First-principles data

Q: What does DFT-r2SCAN give for AgPtCuAl5 (space group #99) (+0.75% uniaxial strain along [001])?
A: The length of lattice vector a is 2.822 Å, the lattice parameter c is 15.11 Å, the crystallographic density Dx is 6.920 g/cm^3, the mean nearest-neighbour (NN) spacing is 2.676 Å, the distance from platinum to the closest atom in its first coordination shell is 2.650 Å and the longest Pt–X distance (X = first-shell neighbor) is 2.822 Å.

Q: What does MACE-MPA-0 (machine-learned potential) give for Nb2MoNi (space group #123) (remark: without LO-TO splitting)?
A: The maximum zone-center phonon frequency (no LO-TO splitting) is 199 cm⁻¹.